When the (11-20) surface plane of BaAgZn2 (R-3m, rhombohedral) (4.5 Å thick layer) is calculated with HSE06, the vacuum work function is 2.9 eV.
When a (100) film of ZrPd2Al5 (about 10 Å thick (on the ordered crystal's own axes), with In for the outermost Al) is calculated with PBEsol (remark: doubtful), the near-Fermi-level density of states (DOS, window half-width ≈ 0.2 eV) is 0.427 states/eV per atom.
When Hg replacing Ga in L12 Fe3Ga (with 25% mercury) is calculated with LDA, the near-Fermi-level density of states (DOS, window half-width ≈ 0.4 eV) is 0.920 states/eV per atom, the spin polarisation near the Fermi level is -7.77 %, the total magnetization of the cell is 25.93 μB and the largest local magnetic moment (spin contribution) is 2.151 μB.
When a neutral S vacancy in La8AsSe4S3 (R-3m) (32-atom cell, from the pure elements) is calculated with HSE06 (remark: doubtful: it includes the strain energy of another functional's geometry), the formation energy is 5.1 eV.
When Ag5Al2 (I4/mmm, tetragonal) is calculated with HSE06, the near-Fermi-level density of states (DOS, window half-width ≈ 0.2 eV) is 0.228 states/eV per atom.
When the (110) surface of Bi2Ti2O7 (C2/m) (16.7 Å film) is calculated with HSE06, the surface energy γ is 0.4 J m-2.
When the (110) surface of LaYInGa (F-43m) (7.9 Å film) is calculated with r2SCAN+SOC, the near-Fermi-level density of states (DOS, window half-width ≈ 0.2 eV) is 1.111 states/eV per atom.
When the (11-20) surface plane of Ba2AuO2I (R-3m, rhombohedral) (8.7 Å thick layer) is calculated with revTPSS (remark: doubtful: it includes the strain energy of another functional's geometry), the surface energy γ is 0.4 J m-2.
We ran r2SCAN on the (001) surface of LiRuO3 (Pnma) (10.0 Å film) and found that its surface energy γ is 1.0 J m-2.
We ran PBEsol on a slab model of the (100) surface of CaZnGa3 (~8 Å thick, outermost Ca replaced by Eu) and found that its spin polarisation near the Fermi level is 34.04 % and its largest local magnetic moment (spin contribution) is 6.853 μB.
When ZnInNO (Pmc21) is calculated with HISS+SOC, the computed bandgap is 1.8 eV.
When a neutral Li vacancy in Li2CdGe (Fm-3m, cubic) (relative to the pure elements, supercell of 32 atoms) is calculated with r2SCAN (remark: doubtful), the formation energy is 0.9 eV.